Computed values

fluorinated β-Ga2O3(010), with 11.6 F per nm², reaction Ga* + 3 F* → Ga vacancy + GaF3(g) at a top Ga atom (originally bonded to 3 F and 2 O), 1.37 nm² cell / HSE06-D3(BJ)//r2SCAN+rVV10 (remark: not checked against measurements; the surface is metastable, as it has a lower form) / energy required for desorption of the etch product: 4.35 eV